Calculated properties

W(001)/orthorhombic Hf0.5Zr0.5O2/W(001) stack with 6.0 extra O atoms per nm², Zr atom (bonded to 6 O at 2.07 to 2.25 Å and 1 F at 2.13 Å; bonded to the added F; 2.8 Å into the orthorhombic Hf0.5Zr0.5O2 from the electrode's outer plane that the polarization points towards) at F on O's site (2.4 Å into the orthorhombic Hf0.5Zr0.5O2 from the electrode's outer plane that the polarization points towards) in a stack; r2SCAN ΔSCF (remark: atoms' shifts narrowly missed their lab check; one small model of the interface; the stack has a lower, rebuilt form; a final state screened by an electron from the metal, up to 1 eV under the poorly screened one; the oxide's binding energies are probably too high); Zr 3d binding energy relative to gas-phase ZrF4 (solid referenced to the Fermi level, gas to the vacuum level): -9.69 eV